| compound | symmetry | case | theory | remark | result |
|---|---|---|---|---|---|
| Al4GeSiO10 | Amm2 | neutral O vacancy (site 2 of 6), 48-atom cell, from the pure elements | r2SCAN+D3(BJ) | doubtful: it includes the strain energy of another functional's geometry | formation enthalpy 7.2 eV |
| BaRuCoO$_{5}$(010) slab | No. 15 | 9.3 Å slab | WC | doubtful: it includes the strain energy of another functional's geometry | surface energy 1.7 J m⁻² |
| PbTi$_{2}$O$_{5}$(100) slab | No. 59 | 9.3 Å slab | PBEsol | - | electron affinity (EA) 3.0 eV |
| Ag$_{2}$HgGeSe$_{4}$ | No. 121 | - | HSE06 | - | calculated band-gap energy 0.5 eV |
| YPt$_{2}$Cu | No. 139 | $\mathrm{Lu_{Y}}$, on 1 of 8 sublattice sites | PBEsol | - | energy of substitution -0.2 eV |
| FeAs$_{4}$(010) slab | No. 12 | 11.2 Å slab | r²SCAN | - | average nearest-neighbor distance 2.360 Å; z$_{max}$ − z$_{min}$ of the slab's atomic positions 9.612 Å; shortest interatomic distance 2.324 Å |
| InSiTe3 | P-31m | Gd substituting for In, 1 in 6 | HSE06+D3(BJ) | - | calculated largest E$_{g}$ near the Fermi energy 0.877 eV; calculated energy gap between occupied and unoccupied states 0.877 eV; net spin magnetic moment per cell 7 μB; largest atomic spin magnetic moment 7.072 μB |
| Ca$_{5}$Ga(110) slab | No. 123 | 10.6 Å slab | PBEsol | - | workfunction 2.9 eV |
| Cs$_{2}$NaNbOF$_{5}$ | No. 107 | - | LDA | doubtful: the average over energy may be far from the value at the Fermi level itself, and can even change the other way | density of states N(E) averaged over approximately E$_{F}$ ± 0.4 eV 0.300 states/eV per atom |
| perovskite lanthanum indate | - | $\mathrm{Ca_{La}}$, on 1 of 8 sublattice sites | PET-OMat-S (machine-learned potential) | - | energy of substitution 2.8 eV |
| LaRh2Pt3 | Cmmm | - | HSE12s | - | density of states N(E) averaged over approximately E$_{F}$ ± 0.4 eV 0.526 states/eV per atom |
| FrRbK$_{2}$BrCl$_{3}$ | No. 6 | - | LAK | doubtful: it includes the strain energy of another functional's geometry | formation energy -2.2 eV per atom |